First-principles data

At the r2SCAN meta-GGA level, a neutral vacancy on the Cu sublattice (VCu) (6-fold site) in CaCu2Zn2 in I4/mmm, No. 139 (calculated in a cell of 30 atoms) shows a mean outward shift of the defect site's first shell of neighbours of -0.179 Å and a largest shift of a host atom of 0.584 Å. At the PET-OMAD-S (machine-learned potential) level, the (110) surface plane of SrSiAs2 in I-42d, No. 122 (film thickness 12.6 Å) shows a surface energy of 0.5 J/m2. At the optB88-vdW level, a Te atom occupying a Se lattice site (TeSe) (site 2 of 2) in W3ReS4Se4 in Pmm2, No. 25 (1-in-8 replacement) shows a density of states within about 0.4 eV of the Fermi level of 0.234 states/eV per atom, a net spin moment of the cell of 0.001 μB and a largest spin moment on one atom of 0.002 μB. According to BEEF-vdW, Nb2WS4Se2 in Cm, No. 8 has a density of states within about 0.2 eV of the Fermi level of 0.687 states/eV per atom. According to HSE06+D3(BJ), TiMo2S3Se3 in Cm, No. 8 (remark: doubtful: it includes the strain energy of another functional's geometry) has an energy of formation of -1.0 eV/atom. According to HISS, the (110) surface plane of AgAlO2 in I-42d, No. 122 (film thickness 10.5 Å) (remark: doubtful: it includes the strain energy of another functional's geometry) has a surface energy of 1.5 J/m2. At the PET-OMat-S (machine-learned potential) level, the (10-10) surface plane of Y4PdZn2Al in R-3m, No. 166 (film thickness 7.2 Å) shows a surface energy of 1.1 J/m2. At the GW (G0W0 from PBEsol) level, InAlN2 in Pmm2, No. 25 shows a calculated widest gap near the Fermi level of 1.472 eV and a calculated gap between filled and empty levels of 1.472 eV. Experimentally, Al0.5In0.5N (alloy, wurtzite, P63mc) has an optical gap of 2.56 eV (film, sputtered on sapphire, degenerate n-type 10^20-10^21 cm-3, Burstein-Moss shifted).